First-principles data

r2SCAN+rVV10 predicts that B2H6 adsorbed on bare Ge(100), with buckled dimers (p(2×2)) (coverage 0.78 per nm², intact) (remark: at best metastable, as a reacted form is lower in r2SCAN+rVV10) has a shortest bond from adsorbate H to surface Ge of 2.10 Å and a largest change in B-H bond length on adsorption of 0.028 Å.